First-principles data

| crystal | space group | functional | result |
|---|---|---|---|
| LaCrOsO6 | P-31c, #163 | r2SCAN+rVV10 | mass density 6.80 g/cm^3; atomisation energy per atom 6.02 eV per atom; N(EF) 0.432 per eV per atom |
| CeFeSnH2 | Cmcm, #63 | DFT-r2SCAN | heat of formation -0.38 eV per atom |
| Ca2LuRuO6 | P1, #1 | DFT-r2SCAN | magnetic moment per atom 0.00 μ_B/atom |
| ThRh6As4 | P-6m2, #187 | DFT-PBEsol | heat of formation -0.71 eV per atom |
| Th5Mn2Fe4Si6 | I4mm, #107 | DFT-r2SCAN | magnetic moment per atom 0.00 μ_B/atom |
| BaBe2Al2HfO8 | P-3, #147 | DFT-HSE06 | heat of formation -3.08 eV per atom |
| C14 Laves phase KAu2 | P63/mmc, #194 | DFT-PBE | mass density 10.11 g/cm^3; E_compound − E_competing phases 11 meV per atom; atomisation energy per atom 2.62 eV per atom; N(EF) 0.246 per eV per atom |
| CrNbVO6 | Pc, #7 | r2SCAN+U | largest site-resolved magnetic moment 2.38 Bohr magnetons; volume magnetization μ0M 0.49 T; energy gain of the FM state over the most stable alternative spin configuration 9 meV per magnetic atom |